Computed values

MS2 gives thenardite-type Ag2SO4 a lattice constant a of 5.484 Å, a lattice constant b of 11.198 Å and a lattice constant c of 12.475 Å. When it is measured, a = 5.82 Å (oF56, on the paper's own axes).
SCAN predicts that Ca4LaO(BO3)3 (Cm) has an energy of formation of -3.25 eV/atom.
r2SCAN+rVV10 gives Cr2O3 (R-3c) (remark: with HSE06's ε∞) a highest phonon at Γ with LO-TO splitting of 755 cm⁻¹.
PBE0 predicts that zinc-blende BP has a bulk modulus of 175 GPa. In experiments on BP (F-43m), the bulk modulus is 170 GPa (zincblende).